Calculated properties

Task: estimate the r2SCAN result for the (100) surface of K2Ag in I4/mcm.
Answer: surface energy γ 0.07 J m-2